First-principles data

LDA run on Ruddlesden-Popper ZrSr2O4, -1.6% uniaxial strain along [001] (remark: doubtful) finished: me* = 0.50 m₀
HSE06@PBE run on corundum-type In2O3 (space group R-3c) finished: calculated lowest direct bandgap = 2.404 eV; vs observed: In2O3 (bixbyite, Ia-3): optical gap 3.71 eV